First-principles data

According to r²SCAN+rVV10, NdHBr2 (P63/mmc) (remark: 4f levels left out) has a calculated band gap of 4.03 eV. According to r2SCAN, a neutral Va_{In} center in BaPtIn2 (Cmcm, orthorhombic) has a change of the net moment by a vacancy of 0.00 μB. According to r2SCAN, a (010)-oriented IrSi29N40 surface (P1, triclinic) (remark: may be polar) has a surface energy of 2.47 J/m2. At the r2SCAN level, Zr2RuGa3 (P6_3/mmc, hexagonal) shows an energy of formation of -0.65 eV/atom. At the r2SCAN level, the (10-10) surface of Ti3RhC2 (P63/mmc) shows a work function of 4.25 eV. At the r2SCAN level, a (001)-oriented Cu7Ag2 surface (I4/mmm, tetragonal) shows an adsorption energy of H2O by r2SCAN of -0.25 eV, an adsorption energy of NH3 by r2SCAN of -0.36 eV and an adsorption energy of H2O less that of NH3 by r2SCAN of 0.113 eV. At the r2SCAN level, Ti2WO6 (P2_1/c, monoclinic) shows a bulk modulus of 237 GPa. At the r2SCAN level, a (0001)-oriented BaPb3O4 surface (P-3m1, trigonal) (remark: on (0001), nearest to Ba and O, at a higher saddle than the lowest, with the bond at 1.07 Å) shows a transition-state energy for splitting H2 in r2SCAN of 0.93 eV. According to r²SCAN+U, CuFe2V3O12 (P-1) has a net moment of 0.00 μB/atom. According to r2SCAN, CaPt3Cu2 (P6/mmm) has a volume of 16.9 Å³/atom. According to r2SCAN, Pb7Ni8FeI8O48 (P1, triclinic) has an energy of formation of -0.78 eV/atom. At the r2SCAN level, a (01-15)-oriented ScFeCo2 surface (R-3m, rhombohedral) shows a surface energy of 2.30 J/m2. At the r2SCAN level, Zr5Al3 (I4/mcm) shows a volume of 20.7 Å³/atom. According to OFR2, Fe7Co2 (P-3m1, trigonal) has a net moment of 2.33 μB/atom. At the vdW-DF3-opt2 level, face-centered cubic Sr shows a calculated band gap of 0.00 eV. In the lab, it shows a band gap of 0 eV (fcc, a metal, no gap). At the r²SCAN+rVV10 level, a (100)-oriented YAgTe2 surface (P-42_1m, tetragonal) shows a surface energy of 0.61 J/m2.